Calculated properties

* cerium hexaboride (Pm3̄m), +0.5% uniaxial strain parallel to [111]: PBEsol+D3(BJ) magnetic moment per atom 0.1 Bohr magnetons per atom
* Ba₃Ir₂MnO₉ (P6₃/mmc): PBE+U magnetic moment per atom 0.3 Bohr magnetons per atom
* tetrataenite (NiFe): DFT (LDA) magnetic moment per atom 1.5 Bohr magnetons per atom; vs experiment: Fe0.5Ni0.5 (alloy, Fm-3m): saturation moment per atom = 1.56 μB (single crystal, 300 K, disordered, volume magnetization)
* Cr₂Co₃O₈ (Cmce): DFT-r2SCAN magnetic moment per atom 0.8 Bohr magnetons per atom
* HfZr2VN4 (P4mm): DFT (LDA) magnetic moment per atom 0.2 Bohr magnetons per atom
* AuNi2 (I4/mmm), spins ferromagnetic: DFT-PBEsol magnetic moment per atom 0.3 Bohr magnetons per atom
* CoVP₂O₈ (P2₁/m): DFT-r2SCAN magnetic moment per atom 0.2 Bohr magnetons per atom
* PbCaFeNbO6 (F-43m): DFT-r2SCAN magnetic moment per atom 0.5 Bohr magnetons per atom